monoclinic hafnium zirconium oxide HfZrO4 (Pc), defect pair of strontium on the hafnium site and titanium on the hafnium site (Sr_Hf–Ti_Hf), compositionally ordered alloy; DFT-r2SCAN; (−3/−2) thermodynamic transition level above the valence band edge 3.79 eV; (−4/−3) thermodynamic transition level above the valence band edge 4.46 eV